trigonal RbCoO6I (P312), neutral interstitial hydrogen, simulation box of 27 atoms; r²SCAN+rVV10; density of states within about 0.4 eV of the Fermi level: 0.210 states/eV per atom; spin polarisation near the Fermi level: -38.10 %; net spin moment of the cell: 1.991 μB; largest spin moment on one atom: 0.764 μB
Ta3AlC2 MAX phase; SOGGA11; density of states within about 0.4 eV of the Fermi level: 0.191 states/eV per atom